First-principles data

At the r2SCAN+rVV10 level, Ag3InTiTe4 (P-43m) shows a field gradient Vzz (Ag) of -2.69 ×10²¹ V/m², a field gradient's asymmetry (Ag) of 0.00, a field gradient Vzz (In) of 0.00 ×10²¹ V/m², a field gradient Vzz (Ti) of 0.00 ×10²¹ V/m², a field gradient Vzz (Te) of -1.51 ×10²¹ V/m² and a field gradient's asymmetry (Te) of 0.00.
At the r²SCAN level, Ti5Pd5Pt2 (C2/m, monoclinic) shows a resistivity times mean free path along worst axis of 27.7 ×10⁻¹⁶ Ω m².
At the r2SCAN+U level, Cu2NiO4 (C2/c, monoclinic) shows a hole mass (at 8° from a) of 2.7 m_e, a hole mass (along b) of 3.2 m_e and a hole mass (at 8° from the normal to the ab plane) of 8.1 m_e.
According to r2SCAN+rVV10 shifted to the HSE06 gap, As2Se2S (P-1) has a refractive index at long wavelengths of 2.91, an electronic permittivity of 8.44, a refractive index at 589 nm of 3.10, a birefringence at long wavelengths of 0.526, a birefringence at 589 nm of 0.601 and an onset of direct absorption at 1 per μm of 1.28 eV. Experiment gives As2Se2S (amorphous) a refractive index of 2.7 (at 1550 nm).
According to r²SCAN, Y2IrAg (Fm-3m, cubic) has an interband ε2 (3 eV) of 9.3 and an interband ε2 (5 eV) of 15.
According to r2SCAN + spin-orbit coupling, Th6Mn23-type Lu6Fe23 has a spin magnetisation of 1.49 T.
At the HSE level, C26H18N6O12 (P-1) shows a calculated least direct gap of 2.98 eV and a calculated band gap with spin-orbit coupling of 2.96 eV.
At the r²SCAN level, RhPdPt14 (Amm2) shows a states at the Fermi level per eV per atom of its element (Rh 4d) of 1.75, a states at the Fermi level per eV per atom of its element (Pd 4d) of 1.22 and a states at the Fermi level per eV per atom of its element (Pt 5d) of 1.45.
At the r²SCAN level, YbNi2B2C (I4/mmm) shows a plasma frequency of 3.08 eV, a rms Fermi velocity of 3.01 ×10⁵ m/s, a resistivity times mean free path of 17.0 ×10⁻¹⁶ Ω m², a lowest plasma frequency of 3.04 eV, a highest plasma frequency of 3.11 eV and a resistivity times mean free path along best axis of 16.7 ×10⁻¹⁶ Ω m².
According to r²SCAN, Sn-119 Mossbauer data on BaIrSn (P2_1/c, monoclinic) has an isomer shift against CaSnO3 or SnO2 (Sn) of 1.81 mm/s, a quadrupole splitting (Sn) of -2.07 mm/s, a field gradient Vzz (Sn) of 22.8 ×10²¹ V/m² and a field gradient's asymmetry (Sn) of 0.79.
According to r2SCAN+U, ZnNiPdO4 (Imma, orthorhombic) has a shear modulus of 61.5 GPa, a Young's modulus of 165 GPa, a Poisson ratio of 0.34, a density of 6.48 g/cm³, a hydrostatic bulk modulus of 175 GPa and a universal anisotropy index of 0.40.
At the r²SCAN level, Na3Eu2(BO3)3 (Amm2, orthorhombic) shows an electron mass (along a) of 4.4 m_e.